- CaAgF3(11-20) surface in R3c, No. 161, thickness t = 5.9 Å: DFT (PBEsol) CBM depth below vacuum 3.30 eV
- MgCdS2(010) surface in Pmc2_1, No. 26, thickness t = 21.1 Å: HSE06 hybrid DFT CBM depth below vacuum 3.76 eV
- GeSi2(110) surface in I4_1/amd, No. 141, d_slab = 9.6 Å, hydrogen termination: DFT (PBEsol) CBM depth below vacuum 3.72 eV
- iridium trifluoride (IrF3) in R-3c, No. 167, (11-20) face, thickness t = 9.9 Å: r2SCAN+SOC CBM depth below vacuum 6.09 eV
- RbPtO6I(11-20) surface in P312, No. 149, thickness t = 5.2 Å: r2SCAN+D3(BJ) CBM depth below vacuum 4.73 eV
- PdSnSe4 in C2/m, sheet, 4 layers: SCAN+rVV10 CBM depth below vacuum 5.11 eV
- Ga4Se3Te3(010) surface in Cm, No. 8, thickness t = 4.0 Å: HSE06 hybrid DFT CBM depth below vacuum 3.62 eV
- SrO3 in Aea2, (100) surface, 11.7 Å film: DFT (PBEsol) CBM depth below vacuum 1.84 eV